First-principles data

Crystal, Symmetry, Functional, Distance to the next valence band [eV]
SbSiTe₃, R3̄, r2SCAN+rVV10, 0.94
Y₂O₂Te, I4/mmm, DFT-r2SCAN, 1.44
RbLi₂BN₂, I4/mmm, DFT-r2SCAN, 0.00
LaAsP, P2₁/c, DFT-r2SCAN, 0.54
Sr3PN, Pm-3m, r2SCAN+rVV10, 0.00
NaSnSbTe3, P3m1, r2SCAN+rVV10, 0.43
Ca₂NBr, R3̄m, DFT-r2SCAN, 0.00
ZnTa2N4, Fd-3m, DFT-r2SCAN, 0.00
C5H5N9O6, P-1, r2SCAN+rVV10, 0.01
Ac2AlRhO6, Fm-3m, DFT-r2SCAN, 0.00
Ba3PdBi2, Pnma, r2SCAN+rVV10, 0.00
NaCuMgS2, P2/c, DFT-r2SCAN, 0.02
Cs2AgAcCl6, Fm-3m, r2SCAN+rVV10, 0.00
CsKTl₂Cl₈, I4̄, r2SCAN+rVV10, 0.00
HgSnF₆, R3̄, DFT-r2SCAN, 0.00
NaGaS₃, P2₁, DFT-r2SCAN, 0.04